MACE-MPA-0 (machine-learned potential) predicts that Ba2Cs2Cl3Br3 (No. 115) has a lowest zone-centre optic mode frequency (negative when imaginary) of -31.32 cm^-1.
DFT (PBE) gives W5Mo2 (Fmmm) (+3% biaxial strain in the (001) plane) a calculated band gap of 0.00 eV.
r²SCAN+D3(BJ) predicts that arsenic triiodide (No. 148) (under uniaxial strain of +1% in the [1-100] direction) has an electron effective mass of 0.73 m₀.
DFT (PBEsol) gives AlIn2N3 (No. 71) a calculated direct band gap of 1.088 eV.